Calculated properties

formula	symmetry	system	functional	lowest zone-center optical phonon frequency (negative if imaginary) [cm-1]
tetragonal Ca5Sb2OTe	P4/mmm	-	r2SCAN	48.71
orthorhombic CClF3 (chlorotrifluoromethane)	Cmc21	at 4 GPa	BLYP+D3(BJ)	33.59